Calculated properties

When a neutral barium monovacancy (next to 3 Ag and 4 Cu) in CuAg3Ba4 (Pmm2) (32 atoms per supercell, pure elements as reference) is calculated with HSE06 (remark: doubtful: it includes the strain energy of another functional's geometry), the formation energy is 1.43 eV.

We ran GGA-PBEsol on sodium on the niobium site in W2Nb (Fd-3m) (sublattice concentration 1/8) and found that its substitution energy is 2.71 eV.